First-principles data

Compound	Space group	Case	Method	Remark	Result
vanadium(IV) oxyfluoride	Pnn2	manganese at the vanadium position, 1 in 8	LDA+U	-	total spin magnetic moment of the cell 10 μB; highest spin magnetic moment among all atomic sites 3.719 μB
SnSi3C2Ge2	P3m1	(11-20) surface, 3.6 Å film	r²SCAN	-	computed minimum direct band gap 1.182 eV
TaRu2Ge	I4/mmm	-	PET-OMAD-S (machine-learned potential)	without LO-TO splitting	top zone-centre optical mode 226 1/cm
Ti4Mo4C3N5	P3m1	tungsten at the molybdenum position (site 2 of 4), 8.33% W	HSE12s	-	N(E) within ~0.4 eV of E_F 0.371 states/eV per atom